First-principles data

r2SCAN+rVV10 gives a neutral Te vacancy defect (VTe) in Ba4Ge2Te5Se3 (P1, No. 1) (Te-rich regime) an energy of formation of 1.00 eV. r2SCAN meta-GGA gives a neutral Fe vacancy defect (VFe) in TiFe14Ga (Cmmm, No. 65) (Fe-rich regime) an energy of formation of 1.51 eV. r2SCAN+rVV10 gives a neutral S vacancy in Sc2GeS (R-3m) (S-rich) an energy of formation of 5.11 eV. r2SCAN meta-GGA predicts that a neutral O vacancy defect (Va_{O}) in NdZn3V4O12 (Im-3, No. 204) (O-rich regime) has an energy of formation of 4.48 eV.